compound; space group; system; theory; remark; result
clean Cu(111) compared with amorphous SiO₂ with an OH density of 4.1 nm⁻²; -; "initial uptake of (cyclopentadienyl)tris(dimethylamido)hafnium after the inhibitor benzenethiol (100 Pa; a full layer wherever it stays), p_precursor = 10 Pa"; transition-state theory on optB88-vdW//r2SCAN+rVV10 (no better than guessing on published processes); "r2SCAN+rVV10 missed its lab check on sticking probabilities; first steps on ideal surfaces, not a film's selectivity; one patch of a glass that a learned potential made; the limits are for a further step that takes 1 s or no time; the slab has a lower form; this approach missed its lab check on selectivity; uptake on Cu(111) is rough"; "lower limit of log10 of the uptake rate on Cu(111) over that on SiO2 (150 °C) -36.1; lower limit of log10 of the uptake rate on Cu(111) over that on SiO2 (250 °C) -30.4; upper limit of log10 of the uptake rate on Cu(111) over that on SiO2 (150 °C) -12.8; upper limit of log10 of the uptake rate on Cu(111) over that on SiO2 (250 °C) -11.6"
zinc-blende GeSi; F-43m; Bi on Ge's site, ordered model, charge +1, no free-carrier scattering, 1e20 defects/cm³; r2SCAN + T-matrix and Boltzmann transport; "this method missed its lab check on dopants that give free carriers; the real, disordered material conducts heat much less well"; "mean phonon-defect scattering rate from the force-constant change alone (0.5 THz) 0.0013 ns⁻¹; mean phonon-defect scattering rate from the force-constant change alone (1 THz) 0.022 ns⁻¹; mean phonon-defect scattering rate from the force-constant change alone (1.5 THz) 0.15 ns⁻¹; mean phonon-defect scattering rate from the force-constant change alone (2 THz) 0.83 ns⁻¹; mean phonon-defect scattering rate from the force-constant change alone (3 THz) 27 ns⁻¹; mean phonon-defect scattering rate from the force-constant change alone (4 THz) 16 ns⁻¹"
HfO₂ in the antipolar Pbca structure, dual-substituted on the cation sublattice with 3.12% Gd and 3.12% Nb; -; no applied stress, one SQS realization with cell contents Hf₃₀GdNbO₆₄; HSE06 on r2SCAN+rVV10 geometries; "not checked against measurements; 4f levels left out"; "highest filled level relative to the polar Pca21 phase's (aligned at the anions) -0.13 eV; lowest empty level relative to the polar Pca21 phase's (aligned at the anions) -0.02 eV"
unsupported (111) nanosheet comprising 5 cationic layers of orthorhombic Pca21-HfO₂; -; c-axis polarization, 5 H₂O added to each side of the slab, in-plane cell area 45 Å²; r2SCAN+rVV10; not checked against measurements; "polar displacement in the film's middle as a share of the bulk's (along the bulk's direction) 73 %; polar displacement of the cations relative to the anions in the film's middle (in-plane magnitude) 0.213 Å; polar displacement of the cations relative to the anions in the film's middle (toward the positive face) 0.065 Å"
cubic Au (gold); Fm3̄m; self-supporting film (orientation (110), thickness 1.75 nm), 12-atomic-layer film with current flowing along [001] at 300 K; PBEsol + non-self-consistent spin-orbit coupling on rescaled r2SCAN geometries; not checked against measurements; "ballistic conductance per width (Fermi level shifted by -0.2 eV) 15.5 G₀/nm; ballistic conductance per width (Fermi level shifted by -0.1 eV) 15.6 G₀/nm; ballistic conductance per width (Fermi level shifted by +0.1 eV) 16.0 G₀/nm; ballistic conductance per width (Fermi level shifted by +0.2 eV) 16.3 G₀/nm"
Se(CF₃)⁻ formation by electron attachment to gas-phase SeH(CF₃) with loss of a neutral hydrogen atom; -; -; ωB97M-V//ωB97X-D3(BJ); not checked against measurements; thermochemical threshold energy at 0 K 0.35 eV
uncovered (111) face of iridium; -; "surface Ir atom (bonded to H and 9 Ir, and to Si of the adsorbate; 0.2 Å above the adsorbate-free surface's top heavy atom; one of 2 alike) beside reacted SiH3 (split into SiH (on Ir) and 2 × H (on Ir)), coverage = 0.98/nm2"; PBEsol ΔSCF on r2SCAN+rVV10 geometries; "its lab check passed, but had no case like this; other products may be lower"; "core-level Ir 4f7/2 binding energy (from the Fermi level, calibrated to one measured line) 60.71 eV; core-level Ir 4f7/2 binding-energy shift (relative to the substrate's own line) -0.10 eV"
the gas-phase dissociation MnCl(CO)4⁺ → MnCl(CO)3⁺ + CO; -; -; ωB97M-V//ωB97X-D3(BJ); "not checked against measurements; far from the other functionals"; dissociation energy at 0 K 0.38 eV
rutile-phase TiO₂ containing 1 Al and 1 Ta in place of Ti atoms per 8 formula units; -; lowest-energy configuration found, (110) film epitaxially strained to SnO₂, space group P1, axes of the ideal rutile cell with a ≤ b; DFT-PBEsol; "not checked against measurements; functionals give different space groups; for one orientation of the dopants; undoped rutile TiO2 comes out much too soft; includes local shifts around the defects"; "mean polar displacement of Ti along a 0.068 Å; mean polar displacement of Ti along b 0.077 Å; mean polar displacement of Ti along c 0.277 Å"
bare TiN(100) vs. amorphous SiO₂ (4.1 OH nm⁻²); -; "initial uptake of tricarbonyl(trimethylenemethane)ruthenium after the inhibitor butyl(dimethylamino)dimethylsilane (100 Pa; a layer with a one-molecule gap in each cell wherever it stays), p_precursor = 10 Pa"; transition-state theory on rev-vdW-DF2//r2SCAN+rVV10 (no better than guessing on published processes); "this method missed its lab check on sticking probabilities; first steps on ideal surfaces, not a film's selectivity; one patch of a glass that a learned potential made; the limits are for a further step that takes 1 s or no time; the reference surface relaxed to a lower form; the slab has a lower form; this approach missed its lab check on selectivity; uptake on SiO2 is rough"; "lower limit of log10 of the uptake rate on TiN(100) over that on SiO2 (150 °C) 8.4; lower limit of log10 of the uptake rate on TiN(100) over that on SiO2 (250 °C) 4.1; lower limit of log10 of the uptake rate on TiN(100) over that on SiO2 (350 °C) 1.6; upper limit of log10 of the uptake rate on TiN(100) over that on SiO2 (150 °C) 13.2; upper limit of log10 of the uptake rate on TiN(100) over that on SiO2 (250 °C) 12.7; upper limit of log10 of the uptake rate on TiN(100) over that on SiO2 (350 °C) 12.6"
bare TiSi₂ (001) substrate (C54 phase); -; "surface Ti atom (bonded to 8 Si, and to Cl of the adsorbate; 0.1 Å above the adsorbate-free surface's top heavy atom; one of 2 alike) beside intact adsorbed ZrCl4, coverage = 0.64/nm2"; PBEsol ΔSCF on r2SCAN+rVV10 geometries; "its lab check passed, but had no case like this; the thin slab distorts; the surface is metastable, as it has a lower form; partly dissociated, with a bond stretched by over 18%"; core-level Ti 2p3/2 binding-energy shift (relative to the substrate's own line) 0.68 eV
Mo(321)-mediated conversion of the SiOC(CH₃)(CHC(CH₃)(O)) adsorbate to acetylacetonate and Si adspecies; -; acac: acetylacetonate; RPBE//rev-vdW-DF2; not checked against measurements; reaction energy (each species adsorbed separately) -0.59 eV
polar orthorhombic zirconia; -; O-site As (AsO), 4a site, nearest neighbours 3 Zr + 1 O, d_avg = 2.23 Å; DFT-r2SCAN; -; "unpaired electrons (charge +5) 0.0; unpaired electrons (charge +3) 0.0; unpaired electrons (charge +1) 0.0; unpaired electrons (charge 0) 1; unpaired electrons (charge -1) 0.0; local moment on the As atom (charge 0, in its PAW sphere) 0.35 μB"
N₂H₄* → 2 NH₂* on Cl-precovered Rh(111) (6.0 Cl/nm²); -; cell cross-section 1.01 nm^2; harmonic transition-state theory on RPBE//rev-vdW-DF2; "the barrier may be too low, as DFT didn't follow the whole path; any barrier to entering the layer is left out"; log10 of the reaction probability per collision from the gas (300 °C, if the layer doesn't block it) -3.3
a-SiC:H (42 at.% H, Si₄₀C₄₄H₆₀); -; reaction Si-Si + NH3 → Si-NH2 + H-Si of one molecule with one Si-Si bond, at one 2.39 Å bond picked for a low product, with the attacked Si bonded to 1 H, 2 C and 1 Si, and the leaving Si to 2 C and 2 Si at angles of 95°, 115° and 130° to the bond, with the molecule beside it, before it reacts; r2SCAN+rVV10; "the glass is a bond-switching model; other bonds change too"; "distance from the attacked Si to the leaving Si 2.38 Å; distance from the attacked Si to the molecule's N 4.45 Å; distance from the molecule's N to the transferred H 1.02 Å; distance from the leaving Si to the transferred H 4.92 Å"
cubic C (carbon); Fd3̄m; Os at a substitutional site (OsC), charge-state-specific ground-state geometry; DFT-r2SCAN; -; "relaxation volume (charge -1, Fermi level at the valence band top) 14.7 Å³; relaxation volume (charge -1, Fermi level at the conduction band bottom) 13.9 Å³; slope of the formation energy with tensile biaxial strain in the (001) plane (charge -1, Fermi level at the valence band top) -741 meV/%; slope of the formation energy with tensile strain under uniaxial stress along [110] (charge -1, Fermi level at the valence band top, minimum over orientations) -382 meV/%; slope of the formation energy with tensile strain under uniaxial stress along [110] (charge -1, Fermi level at the valence band top, maximum over orientations) -349 meV/%"
amorphous Al2O3 with 7.2 OH per nm²; -; reaction O-H* + Si2H6 → O-SiH3* + SiH4, 1.11 nm² cell, gas at 10 Pa; transition-state theory on r2SCAN+rVV10; "this method missed its lab check on sticking probabilities; one patch of a glass that a learned potential made; other bonds change too; the slab has a lower form"; "log10 of the reverse rate constant in s⁻¹ (250 °C) -7.6; log10 of the reaction probability per collision (250 °C) -8.1"
pair of neutral N and Si atoms in vacuum; -; lowest electronic state found, head-on collision, vs. center-of-mass energy; scalar-relativistic MP2; not checked against measurements; "distance of closest approach (at 1 eV) 1.227 Å; distance of closest approach (at 3 eV) 1.185 Å; distance of closest approach (at 10 eV) 1.088 Å; distance of closest approach (at 30 eV) 0.939 Å; distance of closest approach (at 100 eV) 0.699 Å; distance of closest approach (at 300 eV) 0.4825 Å"
Pt(MeCp)Me3 adsorbed on bare θ-TaN(0001), ending in Ta; -; not dissociated, surface concentration 1.12E14 cm-2; rev-vdW-DF2; "the same calculation in r2SCAN+rVV10 missed its lab check; partly dissociated, with a bond stretched by over 18%; the surface is metastable, as it has a lower form; at best metastable, as a reacted form is lower in r2SCAN+rVV10"; adsorption energy (negative if bound) -2.66 eV
t-phase Hf₀.₅Zr₀.₅O₂ (P42/nmc) with 6.25% Sr (cation-site basis) and 3.12% compensating O vacancies (O-site basis); -; in-plane lattice fixed to the polar phase's (111) plane at 0% biaxial strain, most stable orientation of this phase, one Hf₁₅Zr₁₅Sr₂O₆₂ special quasirandom structure; r2SCAN+rVV10; "this method missed its lab check; the tetragonal cell is distorted, and is tetragonal only on average"; "mean static permittivity (at fixed strain) 32.4; static permittivity normal to the film (at fixed strain, with its fourfold axis at about 55° to the film's normal) 33.4; lowest principal static permittivity (at fixed strain) 24.3; middle principal static permittivity (at fixed strain) 33.5; highest principal static permittivity (at fixed strain) 39.6"
pair of neutral S and Ni atoms in vacuum; -; lowest-lying state found, unrestricted orbitals; scalar-relativistic r2SCAN; -; expectation value of S² (1.8 Å apart) 2.01
strontium-doped wurtzite ZnO (8.33% of cation sites); -; no applied stress, one SQS realization with cell contents Zn₄₄Sr₄O₄₈; DFT-r2SCAN; not checked against measurements; "lattice constant a 3.297 Å; lattice constant c 5.259 Å"
cubic SrBi₃; Pm3̄m; cell and coordinates from the r²SCAN meta-GGA; LAK + Boltzmann transport with a constant mean free path; "the same calculation in r2SCAN missed its lab check; without dispersion, so weakly bound layers or chains may lie too far apart"; "apparent carrier density from the size of the mean Hall coefficient at 295 K 4.90 ×10²² cm⁻³; Hall mobility at 295 K per nm of mean free path 0.982 cm²/(V s)"
gas-phase reaction GeMe(OH)3 → Ge(OH)3 + Me; -; -; PBE0-D3(BJ); -; "Ge-C distance to the leaving ligand in the reactant 1.913 Å; total Wiberg-Mayer bond order to the leaving ligand 0.88; relaxed force constant of the bond that breaks 288 N/m; Bader charge on the leaving ligand in the reactant -0.31 e; electronic dissociation energy to unrelaxed fragments 387 kJ/mol"
cluster of 3 Ir atoms on the 2×1-reconstructed Si(100) surface with one F adsorbed on each dimer atom; -; lowest-energy isomer located, incl. any surface reaction; rev-vdW-DF2; "the same calculation in r2SCAN+rVV10 missed its lab check; an atom lies within the surface; may include a change of the surface itself; it reacts with the surface, and a lower structure may well be missing"; binding energy per atom against isolated adatoms (positive if bound) 1.07 eV
aqueous cleavage of the Sn-O bond of Sn(CH3)(OH)2-OSn(OH)2CH3 (a cluster model of a tin-oxo resist) by HO2⁻ (keeping its O-O bond); -; explicit solvation by 3 further H2O, 1 mol dm⁻³ etchant, mechanism in which the metal first coordinates the new ligand; r2SCAN-D4/SMD//B3LYP-D4; "this method missed its lab check; rough, as its top isn't a saddle; the metal has fewer neighbors than in many solids, so may react far more easily than its film; the metal may hold too few waters; ωB97M-V's barriers on metals are below measured ones; forms with a further bridge, which can be much lower, were left out"; "Gibbs energy barrier at 25 °C (largest rise from the reactants or any minimum reached first) 36.4 kJ/mol; log10 of the Eyring rate per bond in s⁻¹ (25 °C, 1 mol/L of etchant) 6.4"
model 4 of the polar SiO₂/4H-SiC interfaces; -; "C atom (bonded to 1 H at 1.11 Å and 3 Si at 1.82 to 1.86 Å; bonded to the added H; 1.4 Å into the 4H-SiC from the interface at the Si face (0001) of 4H-SiC) at a regular C-C bond with added H (charge 0; spin moment 1 μB; 1.0 Å into the 4H-SiC from the interface at the Si face (0001) of 4H-SiC) in a stack"; PBEsol ΔSCF on HSE06 geometries; "atoms' shifts narrowly missed their lab check; one small model of the interface; the mean of any spin-split line; the passivant doesn't stay bonded at the defect; the named bond stays whole, and another breaks"; core-level C 1s binding-energy shift (relative to the mean line inside the 4H-SiC without the defect) -0.39 eV
polar Pca2_1 HfO₂(001) slab between the Ti faces of two TiN(111) electrodes shorted together; -; slab spanning 4 cation planes, NaCl-structure TiN constrained to the film's in-plane lattice, one domain, abrupt interfaces, P referenced to cubic fluorite and directed away from the interface where plane numbering starts; r2SCAN+rVV10; not checked against measurements; "mean cation Bader charge in cation plane 1 2.19 e; mean cation Bader charge in cation plane 2 2.65 e; mean cation Bader charge in cation plane 3 2.64 e; mean cation Bader charge in cation plane 4 1.88 e"
aqueous cleavage of the Si-H bond of Si(SiH3)3-H (a cluster model of silicon) by acid hydrolysis with H3O⁺; -; 3 additional explicit water molecules, 1 M etchant, direct pathway without adduct formation; ωB97M-V/SMD//B3LYP-D4; "this method missed its lab check; probably too high, as the hydronium must stay beside the bond"; "electronic energy of the reactant complex relative to the separated reactants -20.9 kJ/mol; electronic energy of the transition state relative to the separated reactants (Si-O forms, Si-H breaks and 3 H transfers) 93.4 kJ/mol; electronic energy of the product complex relative to the separated reactants -27.1 kJ/mol"
protolytic elimination of CH₃CHCH₂ from Ni(CH₂CHCH₂)₂ + HCl to form Ni(CH₂CHCH₂)Cl in the gas phase; -; -; ωB97X-D3(BJ); -; "Ni-Cl distance (new bond in the first product) 2.08 Å; Ni-Cl Mayer bond order (new bond in the first product) 0.92; Hirshfeld charge on the Ni in the first product 0.16 e; H-C distance (new bond in the second product) 1.10 Å; H-C Mayer bond order (new bond in the second product) 0.96"
amorphous indium gallium oxide with an atomic In:Ga ratio of 1:1; -; "Ga atom (bonded to 4 O; 3.11 Å from the defect) at an O vacancy holding one H (charge +1; as H on metal; the missing O was bonded to 2 In and 1 Ga; nearest metals Ga at 1.7 Å, In at 2.1 Å, In at 2.8 Å, Ga at 3.1 Å and Ga at 3.2 Å)"; DFT-r2SCAN; "such values missed their lab check; a learned potential made the glass"; "quadrupole coupling C_Q of ⁷¹Ga 12.2 MHz; field-gradient asymmetry η 0.78"
SeF + H channel of gas-phase SeHF dissociation; -; -; ωB97M-V//ωB97X-D3(BJ); not checked against measurements; bond dissociation energy at 0 K 3.02 eV